## the gas-phase reaction Rh(allyl)(C2H4)2 → Rh(allyl)(C2H4) + C2H4
ωB97M-V//PBE0-D3(BJ) results
remark: not checked against measurements
bond dissociation enthalpy at 298 K: 120.1 kJ/mol
Gibbs energy change on reaction at 298 K and 1 bar: 69 kJ/mol
Gibbs energy change on reaction at 500 K and 1 bar: 34 kJ/mol
Gibbs energy change on reaction at 700 K and 1 bar: 1 kJ/mol

## amorphous Si46N32C26H28 (SiCN:H, [H] = 21 at.%), one Ar atom, most stable location in one simulation box, center-to-nearest-atom distance in undisturbed glass: 2.52 Å, shortest contact: Ar···H 2.58 Å
PBE0-D3(BJ) on r2SCAN+rVV10 geometries results
remark: not checked against measurements; the glass is a bond-switching model
insertion energy (from the gas phase, negative when bound): -0.16 eV

## β-ZrF4(100), reaction Zr(py)2* + 4 F* → Zr vacancy + ZrF4(py)2(g) (py = pyridine) at a top Zr atom (originally bonded to 6 F), 1.54 nm² cell
rev-vdW-DF2//r2SCAN+rVV10 results
remark: not checked against measurements; a state may be metastable
desorption energy of the etching product: 3.07 eV

## surface reaction Al(C2H5)Cl_ads → AlCl_ads + C2H5_ads at the Al/Rh-terminated (110) surface of RhAl
harmonic transition-state theory on rev-vdW-DF2 results
remark: this method missed its lab check on barriers
log10 kf(200 °C) in s⁻¹: 7.1
log10 kf(300 °C) in s⁻¹: 8.0
log10 kf(400 °C) in s⁻¹: 8.6
log10 kb (s⁻¹ per site, unit coverages) at 300 °C: 8.6

## glassy Y2Si2O7, reaction Y-O + H2O → Y-OH + H-O of one molecule with one Y-O bond, one representative scissile bond (2.37 Å), attacked Y centre bound to 7 O, leaving-group O bound to 1 Si and 2 Y at 87° and 129° to the scissile bond
PBE0-D3(BJ) on r2SCAN+rVV10 geometries results
remark: not checked against measurements; a learned potential made the glass; other bonds change too; the search is unsure in glasses with a metal
insertion energy of the intact molecule from the gas phase to a site beside the bond in the empty glass: 0.85 eV

## tetragonal (P42/nmc) ZrO2 with Sc on 6.25% of the cation sites and compensating vacancies on 1.56% of the O sites, clamped to the polar phase's (001) plane at -2% biaxial strain, in its own lowest orientation, one quasi-random Zr30Sc2O63 cell
DFT-PBEsol results
remark: the same calculation in r2SCAN+rVV10 missed its lab check
mean strain-clamped static permittivity, electronic plus ionic: 39.2
static permittivity normal to the film at fixed strain, with its fourfold axis in the film's plane: 51.4
smallest principal component of the clamped static dielectric tensor: 20.9
intermediate principal static κ at fixed strain: 44.7
greatest principal value of the static relative permittivity tensor at zero strain change: 52.1

## gas-phase reaction ZnMe(nBu) → ZnMe + nBu
PBE0-D3(BJ) results
Zn-C bond distance to the departing ligand in the reactant complex: 1.942 Å
total Wiberg-Mayer bond order to the leaving ligand: 0.55
relaxed force constant of the bond that breaks: 216 N/m
total Bader charge of the departing ligand in the reactant complex: -0.39 e
ΔE_elec for dissociation into unrelaxed fragments: 326 kJ/mol

## Mo(110) with 5.4 Cl per nm² on its terrace, etch step *MoO2Cl + *Cl → MoO2Cl2(g) (the Mo is an adatom, and takes Cl from the terrace), 1.12 nm² cell
r2SCAN+rVV10 results
remark: not checked against measurements
activation barrier relative to the initial state: 0.13 eV
ETS − E_products(ads): 0.17 eV
effective activation energy Ea,eff (largest uphill climb from any state to a later one, desorption included): 5.00 eV

## (111) face of silicon whose topmost atoms each carry a single chlorine atom, surface Cl atom (bonded to Si; level with the surface's top heavy atom; one of 9 alike)
HSE06 ΔSCF on r2SCAN+rVV10 geometries results
Cl 2p3/2 XPS binding energy on the vacuum scale with single-line experimental calibration: 204.47 eV

## gaseous Si(tBu)Cl3⁻, doublet, anion of: (tert-butyl)trichlorosilane
ωB97X-D3(BJ) results
central atom–ligand distance d(Si–C): 1.933 Å
minimum Si–Cl distance between central atom and ligand: 2.124 Å
largest Si–Cl separation between centre and ligand: 2.290 Å
minimum bond angle θ(C–Si–Cl): 99 deg
largest C–Si–Cl bond angle: 104 deg
smallest chlorine–silicon–chlorine angle: 98 deg

## the aqueous cleavage of the Si-Ge bond of SiH2F-GeH3 (a cluster model of SiGe) by F⁻, 3 further explicit waters, etchant at 1 mol/L, associative path
ωB97M-V/C-PCM//B3LYP-D4 results
remark: this method missed its lab check; the change with temperature is unreliable; ωB97M-V's barriers for Ge and SiGe are far above those from measured etch rates
log10 of the Eyring rate constant per bond (s⁻¹) at 80 °C and 1 M etchant: 4.2

## bare TiSi2(001) in the C54 phase, inhibitor layer of butanethiol (bound by BuSH → C4H9S* + H*), A = 1.57 nm² per cell
RPBE//r2SCAN+rVV10 results
remark: r2SCAN+rVV10 missed its lab check on layers' densities and losses; the slab has a lower form
saturation coverage, until sites run out or further molecules gain over 1.4 eV less than the first: 5.1 molecules per nm²